Ta2Ti2VN5 (space group P-6m2, No. 187) / PET-OMat-S (machine-learned potential) / E_form -1.3 eV/atom
LaAlGe (space group P6/mmm) / HSE06 hybrid DFT (remark: doubtful: it includes the strain energy of another functional's geometry) / E_form -0.7 eV/atom
delafossite silver aluminate (space group R-3m, No. 166) / GGA-PBEsol / E_form -2.1 eV/atom
Sn2Sb2Te5 (space group P-3m1, No. 164) / mBEEF (remark: doubtful: it includes the strain energy of another functional's geometry) / E_form -0.2 eV/atom
ordered Sn0.25Si0.75 (space group Cm, No. 8) / r2SCAN meta-GGA / E_form 0.1 eV/atom
CoPtSi4 (space group R-3m) / DFT-LDA / E_form -0.6 eV/atom
Rb2CaBrClI2 (space group Immm) / r2SCAN+D3(BJ) / E_form -2.3 eV/atom
BiSbSSe2 (space group C2/m, No. 12) / SevenNet-0+D3(BJ) (machine-learned potential) / E_form -0.4 eV/atom
Ca2ZnSnN (space group P4/mmm, No. 123) / HSE06 hybrid DFT (remark: doubtful: it includes the strain energy of another functional's geometry) / E_form -0.5 eV/atom
Zn2Cd3SSe4 (space group Imm2) / DFT-LDA (remark: doubtful: it includes the strain energy of another functional's geometry) / E_form -0.6 eV/atom
Nb6C3N (space group R3, No. 146) / OFR2 (remark: doubtful: it includes the strain energy of another functional's geometry) / E_form -0.8 eV/atom
Mg3Zn3SiO8 (space group C2/m, No. 12) / optB88-vdW (remark: doubtful: it includes the strain energy of another functional's geometry) / E_form -2.4 eV/atom
Au2CuZn4 (space group R-3m, No. 166) / r2SCAN meta-GGA / E_form -0.2 eV/atom
Al4Te3S (space group Cm) / PET-MAD-S 1.6+D3(BJ) (machine-learned potential) / E_form -0.6 eV/atom
NaAlPo2 (space group I4/mcm, No. 140) / PET-MAD-S 1.6 (machine-learned potential) / E_form -0.6 eV/atom
RbScF2BrCl (space group I4/mmm) / r2SCAN+D3(BJ) / E_form -3.2 eV/atom